First-principles data

| Compound | Symmetry | Method | Result |
|---|---|---|---|
| inverse spinel CuGa2O4 | P4122, #91 | r2SCAN shifted to the HSE06 gap | RI at 589 nm (polarization ⊥ c) 2.04; refractive index at 589 nm for light polarized along c 1.88 |
| NaUSn2S6 (sodium uranium tin sulfide) | R3, #146 | r2SCAN+rVV10 | average volume per atom 25 Å³ per atom |
| CsKMgH4 (cesium potassium magnesium hydride) | Cmcm, #63 | DFT (r2SCAN) | average Cs Bader charge 0.74 e; average K Bader charge 0.81 e; average Mg Bader charge 1.65 e; average H Bader charge -0.80 e |
| BaMnSi3O9 | P-6c2 | r2SCAN+U | largest sphere-integrated spin magnetisation 2.58 μB; energy of the lowest competing magnetic order relative to the lowest altermagnetic order -0.6 meV per magnetic atom |
| (NH4)2NaAlF6 | Fm-3m | DFT (r2SCAN) | K_0 46 GPa |
| CaTaNb2O8 (calcium tantalum niobium oxide) | Cmmm, #65 | DFT (r2SCAN) | DOS at E_F 0.030 per eV per atom |
| Ni-Ru-Zn-Al compound NiRuZnAl | F-43m, #216 | DFT (r2SCAN) | mean Ni Bader volume 13.6 Å³; mean Ru Bader volume 20.1 Å³; mean Zn Bader volume 10.7 Å³; mean Al Bader volume 5.7 Å³ |
| ZnGe(PO4)2 | C2/m, #12 | r2SCAN + SOC | SOC-corrected r2SCAN band gap 3.88 eV |